{"formula": "Al2SbAs", "sg": "P-4m2", "case": "interstitial Ag, an ordered alloy", "xc": "HSE06", "closest silver–aluminum distance, charge state +1 [angstrom]": 2.72}
{"formula": "amorphous Ga-Zn oxide (Ga:Zn = 2:1)", "case": "O atom (bonded to 2 Ga and 1 Zn; 2.35 Å from the defect) at interstitial H (charge -1; as H on metal; nearest metals Ga at 1.6 Å, Ga at 2.0 Å, Ga at 2.5 Å, Ga at 3.1 Å and Zn at 3.4 Å)", "xc": "r²SCAN", "remark": "such values missed their lab check; a learned potential made the glass; usually not the lowest form at this charge", "¹⁷O quadrupole coupling C_Q (eQV_zz/h) [MHz]": 5.21, "ηQ": 0.68}
{"formula": "corundum (Al2O3)", "case": "Te_O defect, total magnetic moment 0 μB for q = +4 and 1 μB for q = +3", "xc": "r²SCAN", "remark": "it has rearranged away from the named sites; one charge is never the lowest (negative U); an unsure charge correction; such barriers missed their lab check, and real ones can be far lower", "Marcus activation energy for electron capture by the defect in charge state +4 [eV]": 1.56, "ΔEb for hole capture, q = +3 (classical, from potential energy curves along the configuration coordinate) [eV]": 0.25, "nonradiative hole capture barrier in the Marcus approximation, charge state +3 before capture [eV]": 0.18}
{"formula": "amorphous SiO2 surface with an OH density of 4.1 nm⁻²", "case": "reaction O-H* + O-Ni(acac)* → (O)2Ni* + Hacac (later ligand exchange; following O-H* + Ni(acac)2 → O-Ni(acac)* + Hacac; the grafted Ni is bonded to one O, one OH and one Si of the surface), 1.45 nm² simulation cell", "xc": "rev-vdW-DF2//r2SCAN+rVV10", "remark": "not checked against measurements; a second program differs on some of this step's energies; a structure isn't fully relaxed; one patch of a glass that a learned potential made", "pre-desorption reaction energy (to adsorbed products) [eV]": 0.71}
{"formula": "the reaction HfNI* → HfI* + N* on Hf/N-terminated HfN(100)", "xc": "rev-vdW-DF2", "remark": "this method puts whole depositions too far uphill", "reaction energy at infinite separation of the adsorbed species [eV]": 2.90}
{"formula": "P42/nmc-phase Hf0.75Zr0.25O2 whose cation sites are 6.25% Mg and whose O sites are 3.12% vacant, the vacancies compensating the dopant", "case": "cell and ions relaxed to zero stress, single Hf23Zr7Mg2O62 SQS cell", "xc": "r2SCAN+rVV10", "remark": "the tetragonal cell is distorted, and is tetragonal only on average", "average Born effective charge of Mg [e]": 2.25, "average Born effective charge of Hf [e]": 5.16, "average Born effective charge of Zr [e]": 5.30, "average Born effective charge of O [e]": -2.59}
{"formula": "zinc-blende InP", "sg": "F-43m", "case": "N on P's site next to P on In's site, charge +1, spin 1/2, about C3v symmetry, nucleus: In with 1 N at 2.21 Å and 3 P at 2.56 to 2.58 Å, 2.21 Å from the atom with the most spin, mean of 3 alike", "xc": "DD-PBE0 on HSE06 geometries", "remark": "this charge is never the stable one", "atomic spin population (Voronoi partitioning) [electrons]": -0.012}
{"formula": "β-Si3N4(0001) surface with 6.0 NH2 and 6.0 NH groups per nm²", "case": "C atom (in a molecule with no bond to the surface; bonded to 3 C and Ru; one of 3 alike) of intact adsorbed (2,4-dimethylpentadienyl)(ethylcyclopentadienyl)ruthenium, θ = 0.67 nm⁻²", "xc": "r2SCAN ΔSCF on r2SCAN+rVV10 geometries", "remark": "not checked against measurements", "core-level C 1s binding-energy shift (relative to C bonded to 3 C and Ru in gaseous Ru(EtCp)(dmpd), a mean over 3 such atoms) [eV]": -0.54, "initial-state part of the C 1s shift (relative to C bonded to 3 C and Ru in gaseous Ru(EtCp)(dmpd), a mean over 3 such atoms) [eV]": 0.12, "final-state (screening) part of the C 1s shift (relative to C bonded to 3 C and Ru in gaseous Ru(EtCp)(dmpd), a mean over 3 such atoms) [eV]": -0.66}
{"formula": "gas-phase reaction WCl5 + cyclo[OSiH2OSiH2OSiH2OSiH2] → W(OSiH2OSiH2OSiH2OSiH2Cl)Cl4", "case": "second reactant: a molecular model of a siloxane ring of four Si; surface modeled: silica", "xc": "ωB97X-D3(BJ)", "r(W–Cl) of the reacting bond in the first reactant [angstrom]": 2.30, "Mayer bond order (MBO) of the reactive W–Cl bond in the first reactant": 1.10, "q_Hirshfeld(W) in the first reactant [e]": 0.51, "length of the silicon–oxygen bond that reacts in the second reactant [angstrom]": 1.63, "Mayer bond order (MBO) of the reactive Si–O bond in the second reactant": 1.12, "Hirshfeld charge q(Si) at the reaction centre of the second reactant [e]": 0.5}
{"formula": "gas-phase dissociative electron attachment e⁻ + BMe2Ph → BMe2⁻ + Ph", "xc": "B2GP-PLYP-D3(BJ)//ωB97X-D3(BJ)", "remark": "not checked against measurements", "thermochemical onset at 0 K [eV]": 5.02}
{"formula": "substitutional B on the W site in amorphous W50Si20N30", "case": "mean value over the sites sampled", "xc": "r²SCAN", "remark": "not checked against measurements; a learned potential made the glass; the glass settled further at some sites", "substitutional formation energy referenced to bulk B and bulk W [eV]": 0.56}
{"formula": "OH on As's site in free-standing monolayer arsenene (buckled honeycomb)", "xc": "rev-vdW-DF2", "remark": "such values missed their lab check", "(+/0) charge transition level above the VBM [eV]": -0.42, "(+/0) charge transition level below the CBM [eV]": 1.98, "(+1/0) transition level referenced to vacuum [eV]": -5.91, "(0/-) charge transition level above the VBM [eV]": 1.46, "(0/-) charge transition level below the CBM [eV]": 0.11, "(0/-1) transition level referenced to vacuum [eV]": -4.04}
{"formula": "a-Ga-Zn-O (cation ratio Ga:Zn = 1:2)", "case": "Zn atom (bonded to 5 O; 2.62 Å from the defect) at an O vacancy (charge +2; the missing O was bonded to 4 Zn; nearest metals Zn at 2.2 Å, Zn at 2.6 Å, Zn at 2.8 Å, Ga at 3.1 Å and Zn at 3.3 Å)", "xc": "HSE06 on r2SCAN geometries", "remark": "such values missed their lab check; a learned potential made the glass; includes a lasting rearrangement of the glass", "C_Q(⁶⁷Zn) [MHz]": 22.0}
{"formula": "CHNH(ads) → CNH(ads) + H(ads) on Ti5Si3(0001) with mixed Si/Ti termination", "xc": "harmonic transition-state theory on RPBE//rev-vdW-DF2", "remark": "the program warned about an electronic state; an adsorbed atom has sunk below the surface; the barrier may be too low, as DFT didn't follow the whole path", "log₁₀(k_−1/s⁻¹), reverse step, per site with θ = 1 for each reacting adsorbate, T = 300 °C": -0.1}
{"formula": "aqueous cleavage of the Si-Si bond of Si(OH)-Si at a corner of a ten-atom cage cut from silicon and capped with H, as on a (111) face (a cluster model of silicon) by water (helped by NH3)", "case": "microsolvated by 3 additional H2O, c(etchant) = 1 mol/L, direct path without an adduct", "xc": "r2SCAN-D4/SMD//B3LYP-D4", "remark": "this method missed its lab check; the change with temperature is unreliable", "log10 of the per-bond transition state theory rate in s⁻¹ at 80 °C in 1 M etchant": 3.7}
{"formula": "a-In-Zn-O (cation ratio In:Zn = 5:1)", "case": "In atom (bonded to 6 O; 3.28 Å from the defect) at interstitial H (charge +1; as a hydroxyl; nearest metals Zn at 2.3 Å, Zn at 2.3 Å, In at 2.5 Å, In at 2.6 Å and In at 2.7 Å)", "xc": "HSE06 on r2SCAN geometries", "remark": "such values missed their lab check, which had only other elements; a learned potential made the glass", "¹¹⁵In quadrupolar coupling constant C_Q [MHz]": -156}